Simulation summary

Within ωB97X-D3(BJ), the reactant complex of the gas-phase reaction NH3 + Si(OH)3(Si(OH)3) → SiH(OH)3 + Si(OH)3(NH2) (singlet; second reactant: a molecular model of an oxygen vacancy, which is an Si-Si bond; surface modeled: silica) is found to have a H–N separation for the bond that undergoes scission in the reaction of 1.02 Å, a H-N Mayer bond order (bond broken by the reaction) of 0.99, a Si–Si distance (breaking bond) of 2.33 Å, a Si–Si Mayer bond order (breaking bond) of 0.87, a H–Si distance (bond formed in the reaction) of 3.31 Å and a Mayer bond index of the H-Si bond that the reaction creates of 0.00.
Within ωB97X-D3(BJ), the gas-phase reaction Mo(cyclo[CH2CHCHCHCHCHCH])(CO)2 + cyclo[NHSiH2NHSiH2] → MoH(cyclo[CH2CHCHCHCHCHCH])(cyclo[NSiH2NHSiH2])(CO)2 (second reactant: a molecular model of a silazane ring of two Si; surface modeled: silicon nitride) (remark: a structure keeps a stray imaginary mode) is found to have a R_H–N (reacting bond in reactant 2) of 1.00 Å and a MBO of the reacting H–N bond in reactant 2 of 0.96.